Simulation summary

Ca₂Ga₃Si (No. 8)
functional: hybrid DFT (HSE06)
formation enthalpy: -0.43 eV per atom